SiIN(C(CH3)(NCH3))(CH3) on Co/Si-terminated CoSi2(110) by rev-vdW-DF2 → nearest surface Si distance from adsorbate N 1.76 angstrom, nearest surface Si distance from adsorbate C 2.02 angstrom, nearest surface Co distance from adsorbate Si 2.16 angstrom, shortest bond from adsorbate Si to surface Si 2.52 angstrom, longest C-N bond length in the adsorbate 1.49 angstrom, intra-adsorbate C–C bond length 1.53 angstrom
N2H4 adsorbed on bare β-Si3N4(0001), coverage 0.67 per nm², intact by r2SCAN+rVV10 (remark: the surface is metastable, as it has a lower form) → minimum N-Si distance between adsorbate N and surface Si 1.84 angstrom, shortest hydrogen bond (N-H···N), adsorbate H to acceptor 1.79 angstrom, maximum change in N–H bond length upon adsorption 0.037 angstrom, maximum change in N–N bond length upon adsorption 0.022 angstrom
SiH3N(CH3)2 adsorbed on Si-terminated IrSi(011) (axes b < a < c) precovered with 7.6 Si per nm², 1.57 nm² cell by rev-vdW-DF2 → nearest surface Si distance from adsorbate N 2.02 angstrom, C–N bond length in the adsorbate 1.49 angstrom, N–Si bond length in the adsorbate 1.83 angstrom, longest Si-H bond length in the adsorbate 1.50 angstrom